* In2HfO5 (Cmcm), (001) surface, 5.4 Å film: DFT-r2SCAN E_vac − E_CBM 3.75 eV
* orthorhombic LaS2 (lanthanum disulfide) (Pnma, orthorhombic), (100) surface plane, slab thickness = 8.0 Å: DFT-HSE06 E_vac − E_CBM 3.80 eV
* monoclinic WMoSSe3 (P21/m, monoclinic), 2D form, 1-layer-thick film: rVV10 (remark: doubtful) E_vac − E_CBM 4.13 eV
* HgGeSe (P21/m), (100) surface, 7.9 Å film: HISS+SOC E_vac − E_CBM 3.96 eV
* AgBi2S3F (P21/m), (010) surface, 7.9 Å film: DFT-PBEsol E_vac − E_CBM 4.16 eV
* orthorhombic CdSiN2 (Pna21, orthorhombic), (010) surface plane, slab thickness = 10.0 Å: DFT-PBEsol E_vac − E_CBM 4.23 eV
* CdTiTeO6 (P312), (11-20) surface, 5.2 Å film: DFT-PBEsol E_vac − E_CBM 5.75 eV
* orthorhombic YbBr2 (ytterbium(II) bromide) (Pbcn, orthorhombic), (110) surface plane, slab thickness = 10.1 Å: HSE12s E_vac − E_CBM 2.51 eV
* NaLiBe2P2 (P-3m1), (11-20) surface, 9.1 Å film: DFT-HSE06 E_vac − E_CBM 2.93 eV
* monoclinic K2AgAuS2 (C2/m, monoclinic), (010) surface plane, slab thickness = 12.6 Å: DFT-PBEsol E_vac − E_CBM 2.65 eV
* Mn3PtS8 (R-3m), sheet, 2 layers: DFT-r2SCAN E_vac − E_CBM 5.55 eV
* PtGeTe (Pca21), (010) surface, 12.6 Å film: HSE03 E_vac − E_CBM 5.03 eV
* hexagonal Sc2GeTe (P63/mmc, hexagonal), (11-20) surface plane, slab thickness = 4.0 Å: DFT-PBEsol E_vac − E_CBM 4.39 eV
* monoclinic Hf2TiS5Se (Cm, monoclinic), 2D form, 1-layer-thick film: HISS E_vac − E_CBM 5.21 eV
* orthorhombic PbBrI (Pnma, orthorhombic), (001) surface plane, slab thickness = 10.6 Å: DFT-PBEsol E_vac − E_CBM 4.26 eV
* monoclinic CsZnAs (C2/m, monoclinic), (010) surface plane, slab thickness = 10.4 Å: DFT-PBEsol E_vac − E_CBM 2.50 eV
* monoclinic Sr2CaIn2As4 (C2/m, monoclinic), (010) surface plane, slab thickness = 8.5 Å: DFT-PBEsol E_vac − E_CBM 3.56 eV
* CsPdBr3 (C2/m), (010) surface, 5.4 Å film: mBEEF E_vac − E_CBM 4.58 eV
* orthorhombic YTaN2O (Pnma, orthorhombic), (001) surface plane, slab thickness = 11.0 Å: r2SCAN+rVV10 E_vac − E_CBM 2.97 eV
* NaO2Cl (C2/c), (100) surface, 11.6 Å film: DFT-r2SCAN E_vac − E_CBM 2.38 eV
* In4PAs3 (Pmn21), (100) surface, 4.3 Å film: DFT-PBEsol E_vac − E_CBM 3.60 eV
* ScInZnSe3 (Cmcm), (110) surface, 11.2 Å film: DFT-PBEsol E_vac − E_CBM 3.79 eV
* monoclinic YBiO4 (P2/c, monoclinic), (001) surface plane, slab thickness = 5.4 Å: DFT-PBEsol E_vac − E_CBM 5.83 eV
* tetragonal ordered In0.75Ga0.25P (I-42m, tetragonal), (100) surface plane, slab thickness = 14.4 Å: r2SCAN+D3(BJ)-ATM E_vac − E_CBM 4.09 eV